Calculated properties

compound & symmetry & case & method & remark & result \\
\hline
(OH + H)/Ge(100)-(2×1) with one pair on every dimer and all pairs oriented alike along the row & - & band of the Ge-O stretch of OH bonded to Ge (3 modes per cell) at the reacting site before the step O-H* + MoO2Cl2 → O-MoO2Cl* + HCl, in-plane cell area of 1.3 nm² & r2SCAN+rVV10 & - & intensity-weighted mean harmonic frequency 664 cm-1; ν̃_harm with H replaced by ²H 647 cm-1 \\
bare monoclinic HfO2(001) & - & Cl atom (bonded to Si, and to Hf of the surface) of intact adsorbed SiMe3Cl, coverage 0.95 per nm² & r2SCAN+rVV10 & the surface is metastable, as it has a lower form; at best metastable, as a reacted form is lower; a bond of the surface opens & interatomic distance between bonded Cl and Si atoms 2.19 Å; interatomic distance of the Cl-Hf bond (adsorbate to substrate) 2.62 Å; Δz above the uppermost heavy atom of the adsorbate-free surface 1.1 Å \\
4H-SiC & - & C–C complex (C_Si–C_Si), 4H polytype, charge +1, spin 1/2, on the quasi-cubic site of Si and the quasi-cubic site of Si, about C1 symmetry, nucleus: Si with 4 C at 1.87 to 1.90 Å, 1.9 Å from the atom with the most spin & DD-PBE0 on HSE06 geometries & the isotropic part lacks core polarization & A_iso(²⁹Si) 31.2 MHz; anisotropic ²⁹Si hyperfine constant b (A∥ = a + 2b) 0.69 MHz \\
α-cristobalite SiO2(101) terminated by 4.9 non-geminal single silanol groups per nm² & - & reaction O-Ni(iPr-amd)* + N2H4 → O-Ni(NHNH2)* + HiPr-amd (co-reactant's ligand exchange; following O-H* + Ni(iPr-amd)2 → O-Ni(iPr-amd)* + HiPr-amd; the grafted Ni is bonded to one O and one OH of the surface; iPr-amd = N,N'-diisopropylacetamidinato), A = 1.63 nm² per surface cell & RPBE//r2SCAN+rVV10 & r2SCAN+rVV10 missed its lab check on barriers; a higher saddle may lie on the way; a spin crossing wasn't calculated; the reference surface isn't in its lowest form; the reference surface relaxed to a lower form; the surface rearranged as it relaxed & energy barrier measured from the adsorbed state 0.56 eV; relative energy of the transition state (zero = separated reactants) -0.23 eV; Ea,rev (from adsorbed products) 0.23 eV \\
N on Si's site with added H near the interface of HfO2 on Si(001) & - & 1.8 Å into the Si from interface 1, the upper (001) face of Si against HfO2 & r²SCAN & one site in one model; includes a wider rearrangement of the stack; the passivant doesn't stay bonded at the defect; not checked against measurements & Eb(H) at constant q = +1 (vs. free H atom, Eb > 0 means bound) 1.57 eV; Eb(H) at constant q = -1 (vs. free H atom, Eb > 0 means bound) 1.80 eV \\
reaction Co(Me-amd)2* → Co(CH3NC(CH3)NCH2)(Me-amd)* + H* on Co/Si-terminated CoSi(100) precovered with 10.2 H per nm² & - & 1.56 nm² cell, Me-amd: N,N'-dimethylacetamidinate & harmonic transition-state theory on RPBE//rev-vdW-DF2 & the barrier may be far too high, as the path may not begin at the reactant's lowest pose; may be too fast, as any rise to the separated fragments isn't counted & log10(k1/s⁻¹), forward step, T = 200 °C -9.2; log10(k1/s⁻¹), forward step, T = 300 °C -5.4; log10(k1/s⁻¹), forward step, T = 400 °C -2.7 \\
aqueous-phase conversion of [In(C2H8N2)2(H2O)2]³⁺ to [In(C2H8N2)3]³⁺ by uptake of neutral C2H8N2 and loss of 2 H2O & - & ligand, in any protonation state: ethylenediamine & ωB97M-V/C-PCM//B3LYP-D4 with no outer waters & the same calculation in ωB97M-V/SMD missed its lab check & base-10 logarithm of the binding constant K at 25 °C 17.5 \\
HfSiO4 & I4_1/amd & La–Ti complex (La_Hf–Ti_Hf), charge +1, spin 1, about C1 symmetry, nucleus: Si with 4 O at 1.60 to 1.64 Å, 1.64 Å from the atom with the most spin & HSE06 & the isotropic part lacks core polarization & ²⁹Si HFC Axx (principal value of smallest magnitude) 12.3 MHz; ²⁹Si A-tensor principal component of second-largest magnitude 13.8 MHz; largest-magnitude principal component of A(²⁹Si) 14.1 MHz \\
cubic Sc2O3 & - & substitutional N impurity at the O site (N_O), total magnetization (μB): 1 for q = 0, 0 for q = -1 & r²SCAN & this method missed its lab check & (0/-) level relative to the valence band maximum 1.46 eV; (0/-) level's depth below the conduction band minimum 2.98 eV \\
(0001)-cut slab of B4 (wurtzite, P63mc) AlN with 7 cationic layers and vacuum on both sides & - & 2×2 cell, 3 OH⁻ on the positive face and 3 H⁺ on the negative face, 1 Y substituting Al per 33 Å² cell, dopants in the outermost cation layer of the positive face & r2SCAN on r2SCAN+rVV10 geometries & not checked against measurements; includes a lasting rearrangement of the host; sensitive to the arrangement of H & E_vac offset change vs. undoped film (P+ face minus P− face) -0.14 eV \\
hydroxylated (0001) slab of wurtzite ZnO (bridging OH: 5.6 nm⁻²) & - & surface O atom (bonded to H and 3 Zn; 0.1 Å above the adsorbate-free surface's top heavy atom) beside intact adsorbed iPrOH, adsorbed at a surface density of 0.92 × 10¹⁴ per cm² & HSE06 ΔSCF on r2SCAN+rVV10 geometries & the slab has an unscreened polarization field; the slab's own field lowers the top's lines by roughly 0.2 eV against the substrate's; at best metastable, as a reacted form is lower; a bond of the surface opens & O 1s core-level binding energy (CLBE, from the surface's pre-adsorption vacuum level, aligned to one measured peak) 534.35 eV; binding energy offset of the oxygen 1s photoemission peak from the substrate's own peak 1.24 eV \\
O at an interstitial site in amorphous In-Ga oxide (In:Ga = 1:1 at. ratio) & - & site whose q = 0 relaxed structure is a peroxide, cation distances 2.00 Å (Ga) and 2.16 Å (In) for one O, 2.22, 2.34 and 2.53 Å (all In) for the other & HSE06 (relaxed in HSE06) & a learned potential made the glass; not checked against measurements, and a related check on crystals missed; one site in one model; includes a lasting rearrangement of the glass & effective U of the defect -1.16 eV \\
β-Si3N4 & P6_3/m & P–P complex (P_Si–P_Si), total magnetization (μB): 0 for q = 0, 1 for q = -1 & HSE06 & it has rearranged away from the named sites; one charge is never the lowest (negative U); such energies were too low in their lab check & vertical photoionization energy for electron emission from charge state -1 3.02 eV; vertical PL energy, valence band hole captured by the defect at q = -1 2.75 eV \\
amorphous Al2O3 with an amorphous HfO2 overlayer & - & Al atom (bonded to 3 O at 1.78 to 1.80 Å and 1 Al at 2.70 Å; 1.5 Å from the defect's centre; 5.6 Å into the amorphous Al2O3 from the interface) at an O vacancy (charge 0; 4.2 Å into the amorphous Al2O3 from the interface) in a stack & r2SCAN ΔSCF on HSE06 geometries & atoms' shifts narrowly missed their lab check; one small model of the interface; the frozen core made Al's shifts 12% off in test molecules & ΔEB(Al 2p) referenced to the average line position inside the a-Al2O3 layer without the defect -1.15 eV \\
reaction Ti(CH3)Cl3(g) + 2 SiH3N(CH3)2(g) → TiSi2(s) + 2 CH3NCH2(g) + 2 H2(g) + CH4(g) + 3 HCl(g) & - & - & ωB97M-V with measured sublimation enthalpies and rev-vdW-DF2's formation energy of the solid & this method missed its lab check & reaction enthalpy at 298 K 2.95 eV \\
c-Si & - & In–Pt complex (In_Si–Pt_Si), charge 0, spin 1/2, about Cs symmetry, nucleus: Pt with 3 Si at 2.32 to 2.34 Å and 1 In at 2.63 Å, part of the defect, 2.34 Å from the atom with the most spin & PBEsol on HSE06 geometries & transition-metal guests' couplings missed their lab check; much of the isotropic part may be the PAW potential's error; the orbital term is left out, and may be large & ¹⁹⁵Pt isotropic hyperfine constant -80.4 MHz \\